## zinc-blende SiGe in F-43m, Ni on Si's site, an ordered alloy, charge -1, spin 1/2, about Cs symmetry, nucleus: Ni with 4 Ge at 2.29 to 2.35 Å, part of the defect and with the most spin
DD-PBE0 on HSE06 geometries results
remark: transition-metal guests' couplings missed their lab check; not the lowest state that a search found; not HSE06's ground state; the orbital term is left out, and may be large
dipolar hyperfine parameter T for ⁶¹Ni (A_∥ = A_iso + 2T): 30.7 MHz